DFT results

| crystal | space group | theory | remark | result |
|---|---|---|---|---|
| ZnF2(100) (P4_2/mnm) on TeO2(101) (P4_12_12) | - | r2SCAN+rVV10 with HSE06 band edges | - | valence offset (film less substrate) -2.60 eV; conduction offset (film less substrate) -0.573 eV |
| Na4AlSi7ON11 | P1 | DFT (r2SCAN) | - | net magnetic moment 0.00 μB/atom |
| bilayer KC3H3O3 | - | r2SCAN+rVV10 | - | work of separation 0.219 J/m²; shear stiffness 9.00 GPa/nm; gap between the layers' outermost nuclei 0.0466 Å |
| K(110) (Im-3m) contact to CdF2(111) (Fm-3m), coincidence cell 3 | - | r2SCAN+rVV10 with HSE06 band edges | this method failed a lab check: a barrier's change between two metals on one substrate | electron barrier -0.102 eV; hole barrier 5.33 eV |
| SnS2(0001) (P-3m1)/SeO2(100) (P4_2/mbc) stack | - | r2SCAN+rVV10 | - | work of separation 0.151 J/m²; shortest distance across 2.89 Å; interface dipole 0.129 eV |
| BiOI/phosphorene vdW heterojunction | - | r2SCAN+rVV10 | - | binding energy 14.1 meV/Å²; spacing 3.64 Å; interface dipole -0.0745 eV |
| Si–SiGe (Ge content 53.125%) heterointerface on a (001) Si0.9375Ge0.0625 substrate | - | HSE06 + spin-orbit coupling | - | electron barrier from the first layer into the second 0.228 eV; hole barrier from the first layer into the second -0.523 eV; computed first layer's gap 1.08 eV; computed second layer's gap 0.787 eV |
| Al(110) (Fm-3m) contact to ZnGa2O4(110) (Fd-3m), coincidence cell 3 | - | r2SCAN+rVV10 with HSE06 band edges | this method failed a lab check: a barrier's change between two metals on one substrate | electron barrier -0.0945 eV; hole barrier 4.51 eV |
| 1L-MoTe2/In(001) interface | - | r2SCAN+rVV10 with HSE06 band edges | this method failed a lab check: a barrier's change between two contacts, against spectra | electron barrier 0.468 eV; hole barrier 0.908 eV |
| CdS(110) (F-43m)/ZnAl2O4(110) (Fd-3m) stack | - | r2SCAN+rVV10 | - | work of separation 1.05 J/m²; shortest distance across 2.28 Å; interface dipole -0.364 eV |
| MgO(100) (Fm-3m)/Sr4P2O(101) (I4/mmm) stack, coincidence cell 2 | - | r2SCAN+rVV10 | - | work of separation 0.546 J/m²; shortest distance across 2.60 Å; interface dipole 0.424 eV |
| Lu on InAlAs2(001) | - | DFT (r2SCAN) | - | interface energy -2.62 J/m² |
| InN(11-20) (P6_3mc)/Ba2CaWO6(001) (I4/m) stack | - | r2SCAN+rVV10 | - | work of separation 1.87 J/m²; shortest distance across 2.02 Å; interface dipole 1.09 eV |
| NaSbO3–K0.5Na0.5TaO3 heterointerface on a (001) SrTiO3 substrate | - | a dielectric-dependent hybrid + spin-orbit coupling | - | hole barrier from the first layer into the second -0.556 eV; computed first layer's gap 3.31 eV; computed second layer's gap 4.01 eV |
| In2AsP(001)/NiGe interface | - | r2SCAN with HSE06 band edges | this method failed a lab check: a barrier's change between two contacts on one III–V crystal; this method failed a lab check: a barrier's change between two nitrides or other such compounds on Si or Ge | electron barrier -0.0228 eV; hole barrier 0.774 eV |
| ZrS2/HfSeS vdW heterojunction | - | r2SCAN+rVV10 with HSE06 band edges | this method failed a lab check: barrier for holes | hole barrier from the lower sheet into the upper 0.846 eV |
| Fm-3m CaF2(110) on Cmcm La3TaO7(001), fit 2 | - | r2SCAN+rVV10 | - | work of separation 1.67 J/m²; shortest distance across 2.30 Å; interface dipole 0.514 eV |
| Au(111) (Fm-3m)/Mo5Ge3(110) (I4/mcm) stack | - | r2SCAN+rVV10 | - | work of separation 2.93 J/m²; shortest distance across 2.69 Å; contact potential 0.854 eV |
| Bi2Cd2O7 | Fd-3m | hybrid DFT (HSE06) | - | formation energy -0.83 eV/atom |
| BeAl2O4(100)–Ni(001) interface | - | r2SCAN+rVV10 | - | spacing 1.66 Å |
| TiO2(112) (I4_1/amd)/SrMnO3(100) (Pm-3m) stack | - | r2SCAN+rVV10 | - | work of separation 1.96 J/m²; shortest distance across 1.80 Å; interface dipole 0.304 eV |
| Fm-3m Ag(110) on P4/nmm LaCuOS(102) | - | r2SCAN+rVV10 with HSE06 band edges | this method failed a lab check: a barrier's change between two metals on one substrate | electron barrier 1.63 eV; hole barrier 1.23 eV |
| SrTe(100) (Fm-3m)/OsSi(100) (P2_13) stack | - | r2SCAN+rVV10 | - | work of separation 1.61 J/m²; shortest distance across 2.71 Å; interface dipole -1.11 eV |
| SrO(100) (Fm-3m) on CsS(011) (Immm) | - | r2SCAN+rVV10 with HSE06 band edges | - | valence offset (film less substrate) -0.439 eV; conduction offset (film less substrate) 1.63 eV |